Computed values

rVV10 run on Co3CuAg4 (space group P3m1) finished: density of states within about 0.2 eV of the Fermi energy = 0.670 states/eV per atom, spin polarization around the Fermi energy = -52.07 %, maximum local spin moment = 1.772 μB
DFT (PBEsol) run on Sc2IrCoGa4 (space group Amm2), under biaxial strain of +2% in the (001) plane (remark: doubtful: the average over energy may be far from the value at the Fermi level itself, and can even change the other way) finished: density of states within about 0.2 eV of the Fermi energy = 0.655 states/eV per atom